Task: estimate the r2SCAN result for nitrogen incorporated in place of oxygen in a low-density amorphous InGaZnO4 network (mass density 5.24 g/cm³) (oxygen site, original nearest neighbors: Ga 1.87 Å, In 2.11 Å, In 2.15 Å) (remark: a learned potential made the glass; not checked against measurements, and a related check on crystals missed; a single hole may be bound too weakly; one site in one model).
Answer: donor ionization energy (+1/0) 0.93 eV, transition level ε(0/-1) measured down from the CBM 0.98 eV, transition level ε(+1/0) measured from the VBM 0.48 eV and acceptor ionization energy (0/-1) 0.42 eV